{"compound": "hexagonal-diamond Ge", "space_group": "P63/mmc", "method": "DFT (LDA)", "density of states within about 0.4 eV of the Fermi level [states/eV per atom]": 0.074}
{"compound": "TiPtS4", "space_group": "P-3m1", "system": "Ta substituting for Ti, 1 in 4", "method": "GFN1-xTB (tight binding)", "remark": "doubtful: it relaxed to a cell whose proportions differ from the given one's by over 8%", "density of states within about 0.4 eV of the Fermi level [states/eV per atom]": 0.870}
{"compound": "Al3 Cu1 Pt2", "space_group": "P-4m2", "method": "r2SCAN+SOC", "density of states within about 0.4 eV of the Fermi level [states/eV per atom]": 0.369}
{"compound": "Ge9Si2C", "space_group": "P3m1", "method": "PBEsol+D3(BJ)", "density of states within about 0.4 eV of the Fermi level [states/eV per atom]": 0.102}
{"compound": "Si6 Ta1 V2", "space_group": "C222", "method": "HSEsol", "density of states within about 0.4 eV of the Fermi level [states/eV per atom]": 0.290}
{"compound": "Ba1 Ga2 Ge2", "space_group": "P-3m1", "system": "Cu_Ge, with 8.33% copper", "method": "DFT (r2SCAN)", "density of states within about 0.4 eV of the Fermi level [states/eV per atom]": 0.251}
{"compound": "Hf1 Ni2 Si2", "space_group": "I4/mmm", "system": "Ag_Ni, 1 in every 10 substituted", "method": "DFT (PBEsol)", "density of states within about 0.4 eV of the Fermi level [states/eV per atom]": 0.511}
{"compound": "Co6 Si4 Zr1", "space_group": "P-6m2", "system": "neutral Vac_Si (9-fold site), 33 atoms per supercell", "method": "BLYP", "density of states within about 0.4 eV of the Fermi level [states/eV per atom]": 0.841}
{"compound": "Ga1 In9 Sn2", "space_group": "P4/mmm", "method": "hybrid DFT (HSE06)", "density of states within about 0.4 eV of the Fermi level [states/eV per atom]": 0.441}
{"compound": "Ag1 Au4 Ba2 Si3", "space_group": "C222", "system": "As_Si (5-fold site), 1 in every 9 substituted", "method": "hybrid DFT (HSE06)", "density of states within about 0.4 eV of the Fermi level [states/eV per atom]": 0.301}
{"compound": "Au10 Ca1 Pd2", "space_group": "P-1", "system": "neutral Vac_Au (14-fold site), 26 atoms per supercell", "method": "DFT (PBEsol)", "density of states within about 0.4 eV of the Fermi level [states/eV per atom]": 0.354}
{"compound": "Co1 Ir3", "space_group": "Imm2", "system": "Mn_Co, 1 in every 9 substituted", "method": "DFT (r2SCAN)", "density of states within about 0.4 eV of the Fermi level [states/eV per atom]": 0.872, "spin polarisation near the Fermi level [%]": -12.10, "net spin moment of the cell [μB]": 27.62, "largest spin moment on one atom [μB]": 3.529}
{"compound": "L12 CrPt3", "system": "Au_Cr, with 25% gold", "method": "hybrid DFT (HSE06)", "density of states within about 0.4 eV of the Fermi level [states/eV per atom]": 0.660, "spin polarisation near the Fermi level [%]": 21.32, "net spin moment of the cell [μB]": 12.73, "largest spin moment on one atom [μB]": 3.359}
{"compound": "C1 N2 Nb2 V1", "space_group": "P3m1", "system": "S_C (6-fold site), 1 in every 8 substituted", "method": "hybrid DFT (HSE06)", "density of states within about 0.4 eV of the Fermi level [states/eV per atom]": 0.287}
{"compound": "O9 Sr3 Ta1 Ti2", "space_group": "P-3m1", "method": "DFT (PBEsol)", "density of states within about 0.4 eV of the Fermi level [states/eV per atom]": 0.192}
{"compound": "Hf1 N5 Zr5", "space_group": "P-1", "system": "Sn_Zr (site 3 of 3), 1 in every 15 substituted", "method": "r2SCAN+SOC", "density of states within about 0.4 eV of the Fermi level [states/eV per atom]": 0.367}
{"compound": "Ag1 Sr4", "space_group": "Pm-3m", "method": "r2SCAN+D4", "density of states within about 0.4 eV of the Fermi level [states/eV per atom]": 1.013}
{"compound": "CsCl-type PdAl", "system": "Cu_Al, 1 in every 16 substituted", "method": "DFT (r2SCAN)", "density of states within about 0.4 eV of the Fermi level [states/eV per atom]": 0.310}
{"compound": "A15 V3Sn", "space_group": "Pm-3n", "system": "Pt substituting for Sn, 1 in 8", "method": "hybrid DFT (HSE06)", "density of states within about 0.4 eV of the Fermi level [states/eV per atom]": 0.820}
{"compound": "C1 N5 Ti6", "space_group": "P-3m1", "system": "B_N (site 3 of 3), 1 in every 20 substituted", "method": "HISS", "density of states within about 0.4 eV of the Fermi level [states/eV per atom]": 0.285}
{"compound": "CdSnAsSb", "space_group": "R3m", "method": "DFT (LDA)", "density of states within about 0.4 eV of the Fermi level [states/eV per atom]": 0.134}
{"compound": "VO2(R)", "system": "Ru_V, with 25% ruthenium", "method": "DFT (LDA)", "density of states within about 0.4 eV of the Fermi level [states/eV per atom]": 0.644, "spin polarisation near the Fermi level [%]": 18.98, "net spin moment of the cell [μB]": 0.751, "largest spin moment on one atom [μB]": 0.354}
{"compound": "Fe2CoAl", "space_group": "Pmmm", "system": "Zn substituting for Al, 1 in 8", "method": "vdW-DF2", "density of states within about 0.4 eV of the Fermi level [states/eV per atom]": 0.794, "spin polarisation near the Fermi level [%]": -22.03, "net spin moment of the cell [μB]": 38.83, "largest spin moment on one atom [μB]": 2.428}
{"compound": "Hf1 Sb2", "space_group": "I4/mcm", "system": "Zr_Hf, 1 in every 8 substituted", "method": "hybrid DFT (HSE06)", "density of states within about 0.4 eV of the Fermi level [states/eV per atom]": 0.223}